Calculated properties

vacuum-separated HfO2 (111) slab containing 5 cation planes and constructed from the nonpolar orthorhombic structure (space group Pbcn), indexing cell 4.9 × 5.7 × 5.2 Å, biaxial strain: -1.5%, adsorbates: none by LDA on r2SCAN+rVV10 geometries (remark: not checked against measurements; the film left that phase as it relaxed, and what it became depends on the search) => (E_slab − N·E_bulk)/(2A), with E_bulk at the same strain as the slab 1.097 J/m^2, energy above the unstrained bulk P21/c phase 504.5 meV per cation, magnitude of the vacuum potential step across the slab 0.00 eV
a free-standing (100) film of 6 cation layers cut from non-polar orthorhombic (Pbcn) Hf0.5Zr0.5O2, indexed on a 4.9 × 5.7 × 5.2 Å cell, Hf and Zr in alternate planes, at -3% biaxial strain, bare by PBEsol on r2SCAN+rVV10 geometries (remark: not checked against measurements; the film left that phase as it relaxed, and what it became depends on the search) => (E_slab − N·E_bulk)/(2A), with E_bulk at the same strain as the slab 1.277 J/m^2, energy above the unstrained bulk P21/c phase 539.4 meV per cation, magnitude of the vacuum potential step across the slab 0.00 eV
free-standing (100) slab of tetragonal (P42/nmc) ZrO2 with 6 cation layers, clean slab, indexed to a 3.6 × 3.6 × 5.2 Å bulk cell by r2SCAN+rVV10 (remark: not checked against measurements; the film left that phase as it relaxed, and what it became depends on the search) => slab energy in excess of the bulk crystal divided by the total area of both surfaces 1.527 J/m^2, total energy relative to the bulk m-phase (P21/c) 655.1 meV per cation, magnitude of the vacuum potential step across the slab 0.00 eV